Calculated properties

calcium rhodium indium germanide (Ca3RhIn3Ge2) (space group P-62m, #189), (10-10) face, film thickness 12.7 Å by WC => density of states within about 0.2 eV of the Fermi level 0.650 states/eV per atom
Ta-Mo compound Ta3Mo5 (space group P4/mmm, #123), neutral Ta vacancy (V_Ta) (site 2 of 2), tantalum-rich, 32 atoms/cell by r²SCAN => formation energy 5.03 eV
strontium platinum gallium germanide (SrPt2GaGe) (space group P4/nmm, #129), neutral Sr vacancy (V_Sr), 30-atom cell, chemical potentials of the pure elements by PET-OMat-S (machine-learned potential) => formation energy 2.97 eV
Rh2NiInB (space group P4/mmm) by HSE03 => shear modulus (Hill average) 93.95 GPa, Young's modulus (Hill average) 244.6 GPa, elastic constant C11 391.1 GPa, elastic constant C12 131.6 GPa, elastic constant C13 117.2 GPa, elastic constant C33 344.0 GPa
Sc-Ir-Ga compound ScIrGa (space group Pnma, #62), Pb at the Ga position (Pb_Ga), substituted fraction x = 1/8 by MACE-MPA-0 (machine-learned potential) => substitution energy 1.71 eV
Cs-K-Mg-Pb compound CsKMgPb (space group Ama2, #40), Ba at the K position (Ba_K), substituted fraction x = 1/8 by r²SCAN => substitution energy -0.26 eV
strontium iron nitride (Sr3FeN3) (space group P63/m, #176), Bi at the Sr position (Bi_Sr), substituted fraction x = 1/12 by GGA-PBEsol => density of states within about 0.4 eV of the Fermi level 0.278 states/eV per atom, spin polarisation near the Fermi level -21.99 %, net spin moment of the cell 0.932 μB, largest spin moment on one atom 1.436 μB
Ta-Re compound Ta2Re5 (space group C2/m, #12) by AM05 (remark: doubtful: it includes the strain energy of another functional's geometry) => formation energy -0.03 eV/atom
barium gold phosphide (Ba2AuP) (space group R-3m, #166), neutral interstitial H (H_i), 28-atom cell, chemical potentials of the pure elements by PET-OMat-S (machine-learned potential) => formation energy -0.20 eV
Zn2SiF8 (space group C2/m, #12), O at the F position (O_F) (2-fold site), substituted fraction x = 1/24 by r²SCAN => net spin moment of the cell 1 μB, largest spin moment on one atom 0.501 μB
Cs2CdGeTe4(100) slab (space group I-42m, #121), film thickness 9.0 Å by HSE => surface energy 0.15 J/m2
barium niobium iridium oxide (Ba2NbIrO6) (space group Fm-3m, #225), K at the Ba position (K_Ba), substituted fraction x = 1/8 by GGA-PBEsol (remark: doubtful) => net spin moment of the cell 0.307 μB, largest spin moment on one atom 0.048 μB
TiV3 (space group Cmcm), (001) surface, 6.3 Å film by HSEsol (remark: doubtful: it includes the strain energy of another functional's geometry) => surface energy 2.54 J/m2
Mg3Hf2TiN6 (space group C2/m), neutral Mg vacancy (site 2 of 2), 36-atom cell, from the pure elements by GGA-PBEsol => formation energy 5.67 eV
hafnium vanadium nitride (Hf2VN3) (space group P-3m1, #164), neutral Hf on the vanadium site (Hf_V), supercell of 24 atoms by MGGAC (remark: doubtful) => density of states within about 0.4 eV of the Fermi level 0.388 states/eV per atom
Ru-Ni-Cu-Al compound RuNiCu8Al2 (space group P3m1, #156), neutral Al vacancy (V_Al) (next to 8 Cu), 36-atom cell, chemical potentials of the pure elements by optPBE-vdW (remark: doubtful) => formation energy 1.22 eV
Ca2Al2O5 (space group Ima2), Na substituting for Ca, 1 in 8 by PBEsol+D3(BJ) (remark: doubtful: it includes the strain energy of another functional's geometry) => substitution energy 4.51 eV
SnGeSe3 (space group P21/c, #14) by r2SCAN+rVV10 => lattice constant a 7.490 Å, lattice constant b 10.44 Å, lattice constant c 7.273 Å, density 5.178 g/cm³, mean distance to the nearest neighbour 2.442 Å, β of the conventional cell 105.0 °
gallium phosphide (GaP) (space group P42/mnm, #136), As at the P position (As_P), substituted fraction x = 1/16 by CAM-B3LYP => computed widest gap near the Fermi level 4.347 eV, computed gap between filled and empty levels 4.347 eV; vs lab value: undoped GaP (phase not stated): band gap = 2.26 eV (indirect, approximate)
calcium lanthanum telluride (CaLa2Te3) (space group P-3m1, #164), (10-10) face, film thickness 7.8 Å by r²SCAN => surface energy 1.00 J/m2
Mg6In2N (space group Fm-3m) by PET-MAD-S 1.6 (machine-learned potential) => shear modulus (Hill average) 28.91 GPa, Young's modulus (Hill average) 72.28 GPa, elastic constant C11 77.75 GPa, elastic constant C12 33.44 GPa, elastic constant C44 34.55 GPa, Poisson's ratio (Hill average) 0.250
α-lead dioxide (space group Pbcn, #60), Ga at the Pb position (Ga_Pb), substituted fraction x = 1/8 by r²SCAN => net spin moment of the cell 1.074 μB, largest spin moment on one atom 0.484 μB
K-Na-Bi compound K2NaBi (space group P63/mmc, #194) by HSE => computed widest gap near the Fermi level 0.443 eV, computed gap between filled and empty levels 0.443 eV
Co-Ni-Cu compound Co3Ni3Cu (space group P63/m, #176), (10-10) face, film thickness 11.3 Å by r2SCAN+rVV10 => work function 4.59 eV
La-Au-Cu-Ga compound La2Au4CuGa3 (space group P-4m2, #115) by r²SCAN => lattice constant a 4.486 Å, lattice constant c 10.22 Å
YAuO2 (space group P63/mmc), (10-10) surface, 15.3 Å film by r²SCAN => surface energy 0.81 J/m2
ordered In0.8Ga0.2P0.2As0.8(010) slab (space group Cm, #8), film thickness 6.3 Å by GGA-PBEsol => electron affinity 4.64 eV
MgZn3O4 (space group Cmcm), (110) surface, 11.0 Å film by r²SCAN => surface energy 0.92 J/m2
GeSb2SeTe3 (space group Pm, #6) by rev-vdW-DF2 => volume 29.9 Å³/atom
Nb-Mo-Co-Al compound Nb3Mo3CoAl (space group R3, #146) by rev-vdW-DF2 => density of states within about 0.4 eV of the Fermi level 1.077 states/eV per atom, spin polarisation near the Fermi level 0.79 %, largest spin moment on one atom 1.022 μB
InAlS3 (space group C2/m), sheet, 1 layer by optPBE-vdW => formation energy -0.85 eV/atom
O3-cobalt dioxide, nanosheet, 1-layer slab by HSE06+D3(BJ) => largest spin moment on one atom 1.083 μB